Calculated properties

According to G0W0@ωB97X-D3(BJ)//ωB97X-D3(BJ), gaseous SnH2Br2 (name: dibromodihydridotin) (remark: not checked against measurements) has a binding energy of occupied level 2 (counted from the highest, with levels of like energy grouped) of 11.1 eV, a binding energy of occupied level 3 (counted from the highest, with levels of like energy grouped) of 12.5 eV, a binding energy of occupied level 4 (counted from the highest, with levels of like energy grouped) of 12.7 eV, a binding energy of occupied level 5 (counted from the highest, with levels of like energy grouped) of 13.3 eV, a binding energy of occupied level 6 (counted from the highest, with levels of like energy grouped) of 17.5 eV and a binding energy of occupied level 7 (counted from the highest, with levels of like energy grouped) of 24.2 eV.